DFT results

LAK with a full core hole on r2SCAN geometries predicts that the O atom (of those within 4 Å) whose 1s level changes most at an O vacancy (charge +2) in In-Ga-Zn oxide (amorphous, 3:1:1 metal atomic ratio) (remark: such values missed their lab check; a learned potential made the glass; some sites aren't minima in HSE06; some sites include a lasting rearrangement of the glass) has an avg. O K-edge XAS ΔE_onset (16 sites, ref. same atom without defect) of -0.16 eV, a chemical shift of the O K absorption edge onset relative to the same atom with no defect (bottom of the range over 16 sites) of -0.78 eV, an O K-edge XANES onset shift vs. the same atom without the defect (max of 16 sites) of 0.34 eV, a 1σ width of the distribution of O K-edge absorption onset shifts over 16 sites of 0.33 eV, an O K-edge onset shift relative to the same atom without the defect, averaged over the 3 sites bonded to 2 In and 1 Ga of 0.01 eV and a shift of the onset of the O K-edge absorption (relative to the same atom without the defect, mean over the 3 sites where it's bonded to 3 In) of -0.20 eV.